Simulation summary

LuHSe2 in Cmc21; r2SCAN+D3; formation energy: -1.29 eV/atom
orthorhombic Os₂PrB₂ in Fddd, #70; PET-OMat, Reuss's bound at 300 K (on a structure that the potential relaxed and DFT didn't); Reuss bulk modulus at 300 K by a learned potential: 172 GPa
cubic In₂PtPd in Fm-3m, #225, wavelength: 800, thickness: 10; PBEsol, for the best-conducting or the mean polarisation (remark: above a zero of ε1 at 2.43 eV that is too damped to count); energy of the lowest plasmon for the best-conducting or the mean polarisation: 11.11 eV
monoclinic ReMoTe₂ in Pm, #6; r2SCAN+rVV10; magnetic moment: 0.00 μB/atom
hexagonal MoH₂ in P6₃mc, #186; PBEsol, fully quasi-harmonic; mean linear thermal expansion at 300 K in the full quasi-harmonic approximation by PBEsol: 5.5 10⁻⁶/K
cubic InNiLi₂ in F-43m, #216; r2SCAN; formation energy: -0.20 eV/atom
LiOsAl2 in P4/mmm; r2SCAN; formation energy: -0.40 eV/atom
tetragonal Pr₂O₃ in P-4m2, #115; r2SCAN; static dielectric constant: 21.7 [experiment: Pr2O3 (phase not stated): static permittivity = 30 (gate dielectric)]